DFT results

formula  space group  system  functional  remark  result
ZrN (zirconium mononitride)  P6<sub>3</sub>/mmc, hexagonal  -  rSCAN  -  density of electronic states g(E) within roughly 0.2 eV on either side of the Fermi level 0.211 states/eV per atom
Ba1 Ir1  Pnma, orthorhombic  -  OFR2  -  density of electronic states g(E) within roughly 0.2 eV on either side of the Fermi level 0.428 states/eV per atom; relative total energy (R-3m phase taken as zero) 13.72 meV per atom
CsDyO2  R-3m  on the lattice of RbDyO2  r²SCAN  doubtful: the average over energy may be far from the value at the Fermi level itself, and can even change the other way  density of electronic states g(E) within roughly 0.2 eV on either side of the Fermi level 1.078 states/eV per atom
Se4 Ta1 Ti1  P-3m1, trigonal  -  HSE06+D3(BJ)  -  density of electronic states g(E) within roughly 0.2 eV on either side of the Fermi level 0.315 states/eV per atom
RuB (ruthenium monoboride)  P-6m2, hexagonal  -  HSE12s  -  density of electronic states g(E) within roughly 0.2 eV on either side of the Fermi level 0.198 states/eV per atom; mean carrier speed at the Fermi energy 9.227 10⁵ m/s
Pt2In  P63/mmc  at 15 GPa  WC  -  density of electronic states g(E) within roughly 0.2 eV on either side of the Fermi level 0.295 states/eV per atom
Co1 Ga4 Ir1 Sc2  Amm2, orthorhombic  -  r²SCAN  -  density of electronic states g(E) within roughly 0.2 eV on either side of the Fermi level 0.634 states/eV per atom
In2 O1 Sr6  Fm-3m, cubic  +1% uniaxial strain along [111]  r²SCAN  -  density of electronic states g(E) within roughly 0.2 eV on either side of the Fermi level 1.123 states/eV per atom; elastic strain energy 0.552 meV per atom; uniaxial stress (tension positive) 0.540 GPa
Ag3 Na1 Te4 V1  P-43m, cubic  -  PBEsol  -  density of electronic states g(E) within roughly 0.2 eV on either side of the Fermi level 0.391 states/eV per atom; degree of spin polarisation around E<sub>F</sub> 99.98 %; largest on-site spin moment 1.219 Bohr magnetons
As1 Br1 Cl2 Mn3  Pm, monoclinic  -  LDA  -  density of electronic states g(E) within roughly 0.2 eV on either side of the Fermi level 0.741 states/eV per atom; degree of spin polarisation around E<sub>F</sub> -89.47 %; largest on-site spin moment 4.463 Bohr magnetons
Ca1 Ga6 Ni1  P4/mmm, tetragonal  -  WC  -  density of electronic states g(E) within roughly 0.2 eV on either side of the Fermi level 0.281 states/eV per atom
Co1 Mo1 Ru1  P6<sub>3</sub>/mmc, hexagonal  on the lattice of TaRuCo  r²SCAN  doubtful: the average over energy may be far from the value at the Fermi level itself, and can even change the other way  density of electronic states g(E) within roughly 0.2 eV on either side of the Fermi level 0.633 states/eV per atom
C2 Ge1 Si2  R3m, rhombohedral  on the lattice of SnSi2C2  LDA (VWN)  -  density of electronic states g(E) within roughly 0.2 eV on either side of the Fermi level 0.125 states/eV per atom
Ga4 Mn1 Ni5  P4/mmm, tetragonal  at 5 GPa  PBEsol  -  density of electronic states g(E) within roughly 0.2 eV on either side of the Fermi level 0.516 states/eV per atom; degree of spin polarisation around E<sub>F</sub> -7.80 %; largest on-site spin moment 3.229 Bohr magnetons
Pd1 Sn1  P6/mmm, hexagonal  -  r²SCAN  doubtful  density of electronic states g(E) within roughly 0.2 eV on either side of the Fermi level 0.542 states/eV per atom
PtCu3  Pm-3m  -1.5% uniaxial strain along [110]  rVV10  -  density of electronic states g(E) within roughly 0.2 eV on either side of the Fermi level 0.467 states/eV per atom; elastic strain energy 1.444 meV per atom; uniaxial stress (tension positive) -2.405 GPa
Au1 Fe1 Sb4  P2/m, monoclinic  +3% biaxial strain in the (001) plane  PBEsol  -  density of electronic states g(E) within roughly 0.2 eV on either side of the Fermi level 0.610 states/eV per atom; elastic strain energy 21.89 meV per atom; ⟨σ<sub>∥</sub>⟩ (tension positive) 4.847 GPa
Al1 Mn1 Ru1 Zr1  F-43m, cubic  -  r²SCAN  -  density of electronic states g(E) within roughly 0.2 eV on either side of the Fermi level 0.789 states/eV per atom; mean carrier speed at the Fermi energy 2.805 10⁵ m/s; degree of spin polarisation around E<sub>F</sub> -34.99 %; largest on-site spin moment 3.396 Bohr magnetons
Ge2 La3 Sn4  C2/m, monoclinic  -  r2SCAN+SOC  -  density of electronic states g(E) within roughly 0.2 eV on either side of the Fermi level 0.497 states/eV per atom
Se4 V5  I4/m, tetragonal  +2.25% biaxial strain in the (001) plane  PBEsol  doubtful: the average over energy may be far from the value at the Fermi level itself, and can even change the other way  density of electronic states g(E) within roughly 0.2 eV on either side of the Fermi level 0.689 states/eV per atom
Hf2 Pd3 Si4  P-3m1, trigonal  -  r²SCAN  -  density of electronic states g(E) within roughly 0.2 eV on either side of the Fermi level 0.404 states/eV per atom
Fe3 Hf4 Pt1  P4/mmm, tetragonal  -  PBEsol+SOC  -  density of electronic states g(E) within roughly 0.2 eV on either side of the Fermi level 0.569 states/eV per atom
L12 HfPt<sub>3</sub>  Pm-3m, cubic  -  r2SCAN+SOC  -  density of electronic states g(E) within roughly 0.2 eV on either side of the Fermi level 0.058 states/eV per atom
Ga4 Pb1 Sr2 Zn3  P-4m2, tetragonal  -0.8% uniaxial strain along [110]  mBEEF  -  density of electronic states g(E) within roughly 0.2 eV on either side of the Fermi level 0.327 states/eV per atom
HfPd  P4/nmm  +3% biaxial strain in the (110) plane  HSE06  -  density of electronic states g(E) within roughly 0.2 eV on either side of the Fermi level 0.595 states/eV per atom; mean carrier speed at the Fermi energy 2.881 10⁵ m/s; elastic strain energy 26.52 meV per atom; ⟨σ<sub>∥</sub>⟩ (tension positive) 7.303 GPa
Co1 Pd1 Zn6  P4/mmm, tetragonal  at 5 GPa  PBEsol  -  density of electronic states g(E) within roughly 0.2 eV on either side of the Fermi level 0.487 states/eV per atom
Nb2 P3  Cmcm, orthorhombic  -  PBEsol  -  density of electronic states g(E) within roughly 0.2 eV on either side of the Fermi level 0.541 states/eV per atom
Al1 As1 In1 N1  Pmm2, orthorhombic  -  r²SCAN  -  density of electronic states g(E) within roughly 0.2 eV on either side of the Fermi level 0.223 states/eV per atom; mean carrier speed at the Fermi energy 6.653 10⁵ m/s
Co1 Ge2 Ru1 Si2  R-3m, rhombohedral  -  HSE06  -  density of electronic states g(E) within roughly 0.2 eV on either side of the Fermi level 0.238 states/eV per atom
Ca2FeNi3P4  P-4m2  -  PBEsol  not the ground state  density of electronic states g(E) within roughly 0.2 eV on either side of the Fermi level 0.578 states/eV per atom; degree of spin polarisation around E<sub>F</sub> 14.06 %; largest on-site spin moment 1.176 Bohr magnetons
Ni1 Pt2 Si3  R3m, rhombohedral  -1% biaxial strain in the (11-20) plane  SOGGA  -  density of electronic states g(E) within roughly 0.2 eV on either side of the Fermi level 0.398 states/eV per atom
Al1 Cu4 Li1  C2/m, monoclinic  -  PBEsol  -  density of electronic states g(E) within roughly 0.2 eV on either side of the Fermi level 0.293 states/eV per atom